First-principles data

Compound	Symmetry	Functional	Remark	Energy of mixing from ZnSnAs2 and ZnSnP2 in the I-42d structure [meV/atom]
ZnSnAsP	Cc	optB86b-vdW	doubtful: it includes the strain energy of another functional's geometry	2.566